Compound & Case & Method & Remark & Result \\
\hline
an O vacancy with added H near the interface of monoclinic HfO2(001) on amorphous SiO2 & 2.0 Å into the amorphous SiO2 from interface 1 & HISS & one site in one model; the passivant doesn't stay bonded at the defect; includes a wider rearrangement of the stack; not checked against measurements & passivation reaction energy (negative if exothermic) exchanging atoms with H2 molecules (Fermi level at mid-gap of monoclinic HfO2) -0.52 eV \\
2 H added to a Si vacancy near the interface of a-SiO2 deposited on a-InGaZnO4 & 1.8 Å into the a-SiO2 from interface 1 & DFT (r2SCAN) & one site in one model; includes a wider rearrangement of the stack; not checked against measurements & passivation reaction energy (negative if exothermic) exchanging atoms with H2 molecules (Fermi level at mid-gap of amorphous InGaZnO4) -4.36 eV \\